| crystal | symmetry | case | theory | computed largest Eg near the Fermi energy [eV] | computed occupied-unoccupied gap [eV] | experiment |
|---|---|---|---|---|---|---|
| scheelite HfGeO4 | - | W-for-Ge substitution, 1 of 4 replaced | optB86b-vdW | 2.713 | 0.406 | - |
| lithium niobate-type MgTiO3 | - | Cd-for-Mg substitution, 1 of 8 replaced | DFT-PBEsol | 3.284 | 3.284 | undoped MgTiO3 (geikielite, R-3): band gap = 3.7 eV |
| In4Al3P3As4 | P1 | neutral As-on-In antisite defect (site 2 of 4), 42-atom supercell | DFT (LDA) | 0.395 | 0.395 | - |
| Na3ScF6 | P21/c | H substituting for F (site 1 of 3), 1 in 24 | r2SCAN+rVV10 | 5.388 | 5.388 | - |